formula & symmetry & system & functional & remark & result \\
\hline
a-InGaZnO$_4$ (cooling rate 3 K/ps) & - & In atom (bonded to 6 O at 2.04 to 2.37 Å), undefected host, quenched structure no. 1 & r²SCAN & such values missed their lab check, which had only other elements; a learned potential made the glass; the sign means little, as η is near 1 & C_Q (e²qQ/h) of ¹¹⁵In 165 MHz; η$_Q$ 0.93 \\
wurtzite GaN & P63mc & Cd on Ga's site & HSE & - & r$_{min}$(Cd–N), charge state q = 0 2.14 angstrom; off-center displacement of Cd (charge state 0) 0.05 angstrom; r$_{min}$(Cd–N), charge state q = -1 2.15 angstrom; off-center displacement of Cd (charge state -1) 0.03 angstrom \\
Rh ad-cluster of 6 atoms on Ag(111) & - & most favorable lying-down configuration & r2SCAN+rVV10 & - & shortest Rh-Rh distance in the cluster 2.39 angstrom; shortest interatomic distance to Ag in the surface 2.64 angstrom; cluster charge by Bader (QTAIM) partitioning -0.37 e; net Hirshfeld spin moment of the cluster 4.8 Bohr magnetons; E$_{adh}$ (vs. isolated cluster at its as-adsorbed geometry, positive if bound) 9.84 eV \\
Si-Si oxidation in the Si(OH)$_3$-SiH$_3$ silicon cluster model by HOCl(aq) & - & extra explicit H2O: 3, etchant: 1 mol/L, mechanism: one-step oxidation & PBE0-D3(BJ)/SMD//B3LYP-D4 & this method missed its lab check; the change with temperature is unreliable & log₁₀(k$_{TST}$/s⁻¹) per bond (80 °C, [etchant] = 1 M) 0.7 \\
bare W(110) & - & inhibitor layer of chlorotrimethylsilane (bound by SiMe3Cl → SiC3H9* + Cl*), 1.48 nm² cell, 0.7 molecules per nm² & r2SCAN+rVV10 & its electronic state is in doubt & fractional surface coverage by the molecules' van der Waals spheres 0.29; largest opening diameter 7.7 angstrom; mean vertical distance from the surface to the molecules' topmost atoms 4.4 angstrom \\
amorphous In-Zn oxide (In:Zn = 1:1) & - & Zn atom (bonded to 5 O; 3.87 Å from the defect) at an O vacancy (charge 0; the missing O was bonded to 1 In and 3 Zn; nearest metals In at 1.7 Å, Zn at 1.7 Å, Zn at 1.7 Å, Zn at 2.6 Å and Zn at 3.3 Å) & LAK on r2SCAN geometries & such values missed their lab check; a learned potential made the glass & ⁶⁷Zn C_Q -17.5 MHz \\
gas-phase reaction HF + Si(OCH3)(OSiH3)3 → CH3OH + SiF(OSiH3)3 & - & second reactant: a molecular model of a methoxy group; surface modeled: silica & ωB97M-V//ωB97X-D3(BJ) & - & Eckart κ(T) for the highest transition state at T = 100 °C 1.1; Eckart κ(T) for the highest transition state at T = 200 °C 1.1; Eckart κ(T) for the highest transition state at T = 300 °C 1; Eckart κ(T) for the highest transition state at T = 400 °C 1 \\
elementary step CH$_2$CC* + O* → CHCC* + OH* on Mo(111) & - & - & rev-vdW-DF2 & not checked against measurements & reaction energy at infinite separation of the adsorbed species 0.61 eV \\
Si-Si oxidation in SiH(GeH$_3$)$_2$-SiH$_3$ (SiGe model cluster) by H$_2$O$_2$(aq) & - & extra explicit H2O: 3, etchant: 1 mol/L, mechanism: one-step oxidation & r2SCAN-D4/SMD//B3LYP-D4 & this method missed its lab check & Gibbs free energy barrier at 25 °C (largest rise from the reactants or any preceding minimum) 88.8 kJ/mol; log₁₀(k$_{TST}$/s⁻¹) per bond (25 °C, [etchant] = 1 M) -2.8 \\
alpha-quartz SiO$_2$ & P3$_2$21, #154 & hydrogen in an interstitial position next to gallium substituting for silicon, overall spin moment 1 μB when the defect charge is -1, 0 μB when it is -2, metastable arrangement when it is -2 & HSE & it has rearranged away from the named sites; one charge is never the lowest (negative U); the pair isn't bound at some charges; such values missed their lab check & relaxation energy in charge state -1, from the equilibrium geometry of charge state -2 2.29 eV; Huang–Rhys factor S for relaxation in charge state -1 from the geometry of charge state -2 100; effective phonon frequency ħΩ for charge state -1 in the -1/-2 configuration coordinate diagram 20 meV; relaxation energy in charge state -2, from the equilibrium geometry of charge state -1 1.97 eV; Huang–Rhys factor S for relaxation in charge state -2 from the geometry of charge state -1 60; effective phonon frequency ħΩ for charge state -2 in the -1/-2 configuration coordinate diagram 29 meV \\
slab of Si(111) whose top-layer atoms are each capped with one H & - & etch step (*Si)GeH2Cl + HCl(g) → *SiH + GeH2Cl2(g) (HCl breaking the last Ge-Si back bond), A$_{cell}$ = 1.15 nm² & HSE06-D3(BJ)//r2SCAN+rVV10 & its k-points omit Γ, so the gap may be too wide & vacuum-referenced energy of the slab's lowest unoccupied state after reaction and desorption of any volatile product -3.42 eV \\
the gas-phase oxidative addition MoCl4 + N2H4 → Mo(NH2)2Cl4 & - & - & transition-state theory with Eckart tunneling on CCSD(T)//ωB97X-D3(BJ) & the same calculation in ωB97M-V missed its lab check on rates; needs a change of spin, so may be far slower; may be far slower at low pressure; its basis overbinds saddles with such heavy atoms, so the barrier is probably too low & log₁₀ k$_∞$ at 100 °C (triplet PES, k$_∞$ in cm³ molec⁻¹ s⁻¹) -20.8; log₁₀ k$_∞$ at 200 °C (triplet PES, k$_∞$ in cm³ molec⁻¹ s⁻¹) -19.4; log₁₀ k$_∞$ at 300 °C (triplet PES, k$_∞$ in cm³ molec⁻¹ s⁻¹) -18.5; log₁₀ k$_∞$ at 400 °C (triplet PES, k$_∞$ in cm³ molec⁻¹ s⁻¹) -17.8 \\
clean RuAl(110) & - & surface Ru atom (bonded to 6 Al and 4 Ru, and to Cl and Mo of the adsorbate; 0.3 Å above the adsorbate-free surface's top heavy atom) beside reacted MoO2Cl2 (split into Cl2MoO (on Al and Ru) and O (on Al and Ru)), adsorbed at a surface density of 1.00 × 10¹⁴ per cm² & PBEsol ΔSCF on r2SCAN+rVV10 geometries & its lab check passed, but had no case like this; other products may be lower & ΔE$_B$(Ru 3d5/2) relative to the substrate line 0.47 eV \\
O_i in a supercell of amorphous HfO$_2$ between Ti$_3$AlC(001) electrode slabs & - & 4.0 Å deep in the electrode from interface 1, areal density 7.2×10¹³ cm⁻² & GGA-PBEsol & one site in one model & QTAIM atomic charge of O -1.60 e \\
S at the (11-21)[1-100] symmetric tilt grain boundary of hcp Ru & - & replacing the most tightly squeezed ruthenium atom, one solute atom for every 0.84 nm² & r²SCAN & this method missed its lab check & segregation energy from substitutional solution in bulk ruthenium (negative when the solute is bound) -0.32 eV \\
monoclinic HfO2(010) between TiN(001) electrodes with 3.7 more O per nm² & - & N atom (bonded to 1 N at 1.32 Å and 3 Ti at 1.93 to 2.00 Å; 2.5 Å from the defect's centre; 0.3 Å into the electrode from the electrode's outer plane) at interstitial O (2.3 Å into the electrode from the electrode's outer plane) in a stack & r²SCAN & one small model of the interface; includes a wider rearrangement of the stack; atoms move off their sites & Bader atomic charge Q$_B$(N) in the electronic ground state -0.87 e \\
polar orthorhombic ZrO$_2$ (space group 29) with cation-site Pb at 3.12% and compensating O vacancies on 1.56% of the O sublattice & - & σ = 0, Zr$_{31}$PbO$_{63}$ SQS (one configuration), homogeneous P reversal through P4_2/nmc & r2SCAN+rVV10 & not checked against measurements & polarization reversal barrier 46.2 meV per formula unit; energy offset of the reversed-polarization state from the starting state, without dopant migration 39.1 meV per formula unit; spontaneous polarization P$_s$ (half the switched charge along c) 47.5 μC/cm2 \\
isolated Ru adatom at the B-type step (triangular microfacet) on Cu(111) & - & - & GGA-PBEsol & the adatom is metastable, as it's lower once it enters or rearranges the surface & ΔE(terrace → step foot) -1.139 eV \\
alpha-Al$_2$O$_3$ & - & fluorine substituting for oxygen, lowest-energy structure taken separately for each charge & r²SCAN & not checked against measurements & relaxation volume for q = +1, E$_F$ at the VBM 1.7 Å3; relaxation volume of the defect with charge +1, electron chemical potential at the CBM 9.7 Å3; dΔE_f/dε for (001) in-plane biaxial strain (positive in tension), q = +1, ε$_F$ = 0 at the VBM 43 meV/%; minimum ∂E$_{form}$/∂ε over orientations, uniaxial tension along [100] with lateral relaxation, charge state +1, Fermi level at E$_v$ -7 meV/%; max ∂E$_{form}$/∂ε for [100] uniaxial stress, tension positive, maximum taken over orientations, charge state q = +1, ε$_F$ = VBM 26 meV/% \\
I/Pt(111) with 11.2 I atoms nm⁻² adsorbed on the originally clean surface & - & reaction I(g) → I(surface), 0.80 nm² slab cell & RPBE//r2SCAN+rVV10 & r2SCAN+rVV10 missed its lab check; a rebuilt layer, which a real surface needn't reach; r2SCAN+rVV10's magnetism here may be an artefact & mean reaction energy between zero coverage and this coverage -1.40 eV \\
reaction 3 Ir(acac)3(g) + 1/2 Si2Cl6(g) + 15 H2(g) → Ir3Si(s) + 9 CH3CHCH2(g) + 9 CH2CO(g) + 3 HCl(g) + 9 H2O(g) & - & acac: acetylacetonate & optB88-vdW//rev-vdW-DF2 & this method missed its lab check, putting depositions too far uphill & ΔE$_{rxn}$ (electronic) 10.20 eV; Gibbs reaction energy at 200 °C, all gases at 1 bar each -1.28 eV; Gibbs reaction energy at 300 °C, all gases at 1 bar each -3.80 eV; Gibbs reaction energy at 400 °C, all gases at 1 bar each -6.24 eV \\
rock salt-type AlN:Sc (16.7% of cations) & - & no applied stress, one SQS realization with cell contents Al$_{40}$Sc$_8$N$_{48}$ & r2SCAN+rVV10 & this method missed its lab check & relative energy with respect to the wurtzite phase 194.5 meV per formula unit \\
Ni(iPr-amd)2 adsorbed on Ni/Si-terminated NiSi(111) precovered with 2.6 Si per nm² & - & 1.54 nm² cell, iPr-amd: N,N'-diisopropylacetamidinate & rev-vdW-DF2 & this method missed its lab check on clean surfaces; the surface itself rearranges; the layer rearranges into a higher form than its reference, and a lower one may exist & adsorption energy, with more negative values meaning stronger binding -3.38 eV \\
gas-phase reaction [BH2(NMe2)]2 → 2 BH2(NMe2) & - & - & a collision-limit estimate on ωB97M(2)//PBE0-D3(BJ) & not checked against measurements & upper limit of log10 k∞ (k∞ in s⁻¹) at 200 °C 10.9; upper limit of log10 k∞ (k∞ in s⁻¹) at 300 °C 12.4 \\
gas-phase reaction MoOF4 + cyclo[OSiH2OSiH2] → MoO(OSiH2OSiH2F)F3 & - & second reactant: a molecular model of a siloxane ring of two Si; surface modeled: silica & transition-state theory with Eckart tunneling on PBE0-D3(BJ)//ωB97X-D3(BJ) & not checked against measurements; overstated, as the saddle lies below the reactants & log10 of the high-pressure-limit rate constant (cm³ molecule⁻¹ s⁻¹) at 100 °C -11.5; log10 of the high-pressure-limit rate constant (cm³ molecule⁻¹ s⁻¹) at 200 °C -12.1; log10 of the high-pressure-limit rate constant (cm³ molecule⁻¹ s⁻¹) at 300 °C -12.5; log10 of the high-pressure-limit rate constant (cm³ molecule⁻¹ s⁻¹) at 400 °C -12.7 \\
amorphous InGaZnO_x (In/Ga/Zn molar ratio 2/2/1) & - & Zn atom (bonded to 4 O; 2.75 Å from the defect) at interstitial H (charge -1; as a hydroxyl; nearest metals Zn at 2.5 Å, In at 2.7 Å, Zn at 2.7 Å, In at 3.0 Å and Ga at 3.1 Å) & HSE06 on r2SCAN geometries & such values missed their lab check; a learned potential made the glass; metals trap two of the electrons, and in HSE06 such forms are almost never as stable as charge +1 & ⁶⁷Zn C_Q 13.9 MHz \\
Al-doped Σ11 (113)[1-10] symmetric tilt grain boundary in fcc Ir & - & one impurity atom per 0.86 nm² & RPBE & the same calculation in r2SCAN missed its lab check & lowest segregation energy, referenced to a substitutional site in bulk Ir (negative values favour segregation) -0.21 eV \\
amorphous InGaZnO_x (In/Ga/Zn molar ratio 2/1/2) & - & O atom (bonded to 1 Ga and 2 Zn; 3.47 Å from the defect) at an O vacancy holding one H (charge +1; as H on metal; the missing O was bonded to 1 In and 2 Ga; nearest metals Ga at 2.1 Å, Ga at 2.4 Å, In at 2.7 Å, Zn at 3.2 Å and Zn at 3.2 Å) & r²SCAN & such values missed their lab check; a learned potential made the glass & ¹⁷O C_Q 5.70 MHz; η$_Q$ 0.27 \\
amorphous InGaZnO_x (In/Ga/Zn molar ratio 5/1/3) & - & In atom (neighbours O at 2.06, 2.13, 2.15, 2.17 and 2.20 Å; nearest metal In at 3.19 Å; 2.5 Å from the defect) at interstitial H (charge +1; as a hydroxyl; nearest metals In at 2.5 Å, In at 2.7 Å, Zn at 2.8 Å, In at 2.9 Å and In at 3.0 Å) & LAK on r2SCAN geometries & such values missed their lab check, which had only other elements; a learned potential made the glass & C_Q (e²qQ/h) of ¹¹⁵In 186 MHz; η$_Q$ 0.80 \\
AlN(10-10), with one F on each top Al and one H on each top N & - & etch step *AlF + *N + HF(g) + H2O(g) → *AlF-F + *N-H + H2O(g) (HF splitting its H-F bond over AlF and N, with H2O as the proton's relay), 0.93 nm² cell & r2SCAN+rVV10 & not checked against measurements & E$_{act}$ (adsorbed reactants → TS) 2.21 eV; energy of the transition state with respect to the infinitely separated reactants 0.95 eV; energy barrier for the back reaction from the adsorbed product complex 0.31 eV \\
Cl on O's site in amorphous In-Ga-Zn oxide (In:Ga:Zn = 1:1:2) & - & mean over sites & HSE & a learned potential made the glass; not checked against measurements; the sites that gave a value needn't be typical & reaction energy ΔE for V_O (charge 0) + ½Cl$_2$ → filled site (charge +1) with E$_F$ at the conduction band minimum (negative if favourable) -1.49 eV \\
gas-phase ion-pair formation e⁻ + InMe2(CH2tBu) → InMe(CH2tBu)⁺ + CH3⁻ + e⁻ & - & - & r2SCAN-D4//ωB97X-D3(BJ) & not checked against measurements & 0 K thermochemical limit for the reaction 8.12 eV \\